DFT results

## rock-salt zinc(II) oxide (space group Fm-3m, cubic)
DFT-HSE06 results
calculated band gap: 2.67 eV
experimental value: ZnO (phase not stated): band gap 3.4 eV (bulk, experimental value)

## Ba2Ir3O9 (space group I23), F substituting for O (site 1 of 2), 1 in 18
BLYP results
density of states within about 0.4 eV of the Fermi level: 0.542 states/eV per atom